First-principles data

Crystal & Symmetry & System & Functional & Remark & Result \\
\hline
splitting of chemisorbed Al(CH₃)F into adsorbed Al(CH₃) and a fluorine adatom on Al-terminated Al₃Ti(110) & - & - & optB88-vdW//rev-vdW-DF2 & this method puts whole depositions too far uphill & reaction energy (each species adsorbed separately) 0.46 eV \\
bare Cu(111) surface & - & C atom (bonded to 3 H and In; one of 3 alike) of intact adsorbed InMe3, surface coverage 1.14 nm⁻² & PBEsol ΔSCF on r2SCAN+rVV10 geometries & not checked against measurements; at best metastable, as a reacted form is lower & core-level C 1s binding-energy shift (relative to C bonded to 3 H and In in gaseous InMe3, after adding the adsorbate-free surface's work function) -1.87 eV \\
Al₂O₃ on Si(001) with a SiO₂ interlayer & - & interface 4, the lower (001) face of Si against SiO2 & HISS & one small model of the interface; the same calculation in HSE06 missed its lab check & valence band offset (VBM of Si less that of amorphous SiO2) 4.16 eV; conduction band offset (CBM of amorphous SiO2 less that of Si) 2.98 eV \\
Hf substitutional at the Te site of freestanding single-layer 2H-MoTe₂ & - & - & HSE06 & a lower bound, as the guest's own compounds aren't counted; not checked against measurements & formation energy when neutral (Mo-rich, with Hf from hcp Hf) 1.52 eV; formation energy when neutral (Te-rich, with Hf from hcp Hf) 2.02 eV \\
amorphous In-Ga-Zn oxide (In:Ga:Zn = 5:1:3) & - & O atom (neighbours Zn at 1.99 Å (which has 4 O), In at 2.18 Å (6 O), In at 2.20 Å (5 O), In at 2.20 Å (5 O); 2.79 Å from the defect) at an O vacancy holding one H (charge +1; as H on metal; the missing O was bonded to 3 In and 1 Zn; nearest metals Zn at 1.8 Å, In at 2.2 Å, In at 2.3 Å, In at 2.5 Å and In at 3.6 Å) & HSE06 ΔSCF on r2SCAN geometries & not checked against measurements; a learned potential made the glass; without the cell's charged background, about 0.2 eV higher per unit of positive charge & core-level O 1s binding-energy shift (relative to its element's mean in the defect-free film) -0.07 eV \\
bare RuAl(110) & - & surface Al atom (bonded to 6 Ru and 3 Al, and to Cl of the adsorbate; level with the adsorbate-free surface's top heavy atom) beside reacted WOCl4 (split into Cl3OW (on Al and Ru) and Cl (on Al and Ru)), coverage 1.00 per nm² & r2SCAN+rVV10 & other products may be lower & shortest bond length Al-Ru 2.48 Å; longest bond length Al-Ru 2.75 Å; shortest bond length Al-Al 2.84 Å; longest bond length Al-Al 2.99 Å; bond length Al-Cl (to the adsorbate) 2.41 Å \\
excess Mo atom in non-crystalline TiO₂ & - & charge state +4, E_F at midgap, averaged over the lowest-energy site of each cell & r2SCAN+rVV10 on r2SCAN geometries & not checked against measurements; a learned potential made the glass; charge or spin leaves the guest in some cells & solution energy (against bulk Mo) -3.99 eV; solution energy (against a free Mo atom) -9.98 eV \\
silanol-terminated SiO₂ (α-cristobalite, (101) face) with 4.9 single ≡Si–OH sites per nm² & - & N atom (in C12H31AlN3; bonded to 2 C and Al; accepting an H bond from O) of reacted Al(NEt2)3 (turned into C12H31AlN3 (with H from the slab, on O)), surface coverage 0.61 nm⁻² & HSE06 ΔSCF on r2SCAN+rVV10 geometries & its lab check passed, but had no case like this; other products may be lower & core-level N 1s binding energy (from the vacuum level of the adsorbate-free surface, calibrated to one measured line) 403.53 eV \\
bare TiN(100) & - & reaction OctPO3H2 → C8H18O3P* + H* (by O-H scission, with the H going to the surface's N; OctPO3H2 = octylphosphonic acid), 1.78 nm² cell, gas at 10 Pa & transition-state theory on rev-vdW-DF2//r2SCAN+rVV10 & this method missed its lab check on sticking probabilities; crowded by its periodic images; no saddle was found; the adsorbed molecule has all but reacted; the product can fall back, so it assumes a further step that takes 1 s & log10 of the net rate per site in s⁻¹, ignoring competing reactions (150 °C) 4.3; log10 of the net rate per site in s⁻¹, ignoring competing reactions (250 °C) 4.2; log10 of the net rate per site in s⁻¹, ignoring competing reactions (350 °C) 3.0; log10 of the net rate per site in s⁻¹, ignoring competing reactions (450 °C) 0.3 \\
electron-impact ion-pair formation from gas-phase SnH₃(CF₃) giving SnH₂(CF₃)⁺ and H⁻ & - & - & PBE0-D3(BJ)//ωB97X-D3(BJ) & not checked against measurements & thermochemical threshold energy at 0 K 10.51 eV \\
NbAs & I41md & free-standing 0.59 nm thick (001) film, 4 atomic layers, unlike faces with the top one Nb-terminated, with 8.3 H atoms/nm² adsorbed in an ordered layer on the top face, 300 K, current along the less conductive in-plane <100> axis & PBEsol on rescaled r2SCAN geometries & not checked against measurements; functionals differ widely on its moments & ballistic conductance per width (Fermi level shifted by -0.2 eV) 3.31 G₀/nm; ballistic conductance per width (Fermi level shifted by -0.1 eV) 2.77 G₀/nm; ballistic conductance per width (Fermi level shifted by +0.1 eV) 3.30 G₀/nm; ballistic conductance per width (Fermi level shifted by +0.2 eV) 1.97 G₀/nm \\
aqueous-phase conversion of [Bi(H₂O)₈]³⁺ to [Bi(C₆H₄O₂)(H₂O)₃]⁺ by uptake of C₆H₄O₂²⁻ and loss of 5 H₂O & - & ligand, in any protonation state: catecholate & r2SCAN-D4/SMD//B3LYP-D4 with 12 explicit outer waters & the same calculation in ωB97M-V/SMD missed its lab check; the method's mean absolute error on like measurements is 1.9 log units & log10 of the binding constant at 25 °C 20.3 \\
Hf₀.₅Zr₀.₅O₂ in the tetragonal P42/nmc structure with Ba replacing 3.12% of the cations, charge-balanced by vacancies on 1.56% of the O sites & - & in-plane cell vectors of the polar phase's (111) plane scaled by -1% biaxial strain, own orientation of lowest energy, one special quasi-random Zr₁₆Hf₁₅BaO₆₃ cell & r2SCAN+rVV10 & the tetragonal cell is distorted, and is tetragonal only on average & volume per cation site 33.62 Å³; mean in-plane stress (positive if tensile) -1.4 GPa \\
the transition state of the gas-phase ligand exchange Rh(CH2CHCH2)(CO)2 + BH3 → RhH(CO)2 + BH2CH2CHCH2 & - & singlet path, step 2 of 2 & ωB97X-D3(BJ) & - & Rh-C distance (bond that the reaction breaks) 2.31 Å; Rh-C Mayer bond order (bond that the reaction breaks) 0.80; B-H distance (bond that the reaction breaks) 2.28 Å; B-H Mayer bond order (bond that the reaction breaks) 0.04; Rh-H distance (bond that the reaction forms) 1.59 Å; Rh-H Mayer bond order (bond that the reaction forms) 0.83 \\
tetragonal (P42/nmc) Hf0.25Zr0.75O2 with Ca on 3.12% of the cation sites and compensating vacancies on 1.56% of the O sites & - & stress-free, one quasi-random Zr24Hf7CaO63 cell & LDA & the same calculation in r2SCAN+rVV10 missed its lab check & mean static permittivity (at fixed strain) 40.5; lowest principal static permittivity (at fixed strain) 21.5; middle principal static permittivity (at fixed strain) 47.9; highest principal static permittivity (at fixed strain) 52.0 \\
an extra Cu atom in fluorosilicate glass (SiOF) with 7% F & - & charge 0, mean over cells' lowest sites & r2SCAN & this method missed its lab check; the glass is a bond-switching model & distance from Cu to its nearest atom 2.19 Å \\